Computed values

HgS₃SeZn₃ (R3m) was studied in SOGGA, where its calculated VBM–CBM gap equals 1.0 eV.
CHf₃MoN₃ (Amm2) was studied in HSE06, where its calculated VBM–CBM gap equals 0.0 eV.
Within PBEsol, CLaMo₂Si₂ (P4/mmm) (+2.4% uniaxial deformation along [110], cell otherwise fixed) is found to have a calculated VBM–CBM gap of 0.0 eV.
Within r²SCAN, CoPdSn₄ (P4/mmm) is found to have a calculated VBM–CBM gap of 0.0 eV.
L12 InPt₃ was studied in r2SCAN-L, where its calculated VBM–CBM gap equals 0.0 eV. Experiment gives it a band gap of 0 eV (Cu3Au type, a metal, no gap).
Within r²SCAN, Ba2Sr4Se3Te3 (C2/m) is found to have a calculated VBM–CBM gap of 2.1 eV.
Cu4InSn (F-43m) was studied in HSE06, where its calculated VBM–CBM gap equals 0.0 eV.
Within HSE06, Al₃Ga₂N₃P₂ (R3m) (under 2.5 GPa pressure) is found to have a calculated VBM–CBM gap of 0.0 eV.